Formula, Functional, Formation energy from the elements [eV/atom], lab value
cubic perovskite PbTiO3, r2SCANh, -2.52, "PbTiO3 (distorted CaTiO3 type, P4mm): formation enthalpy -286.5 kcal/mol (298 K)"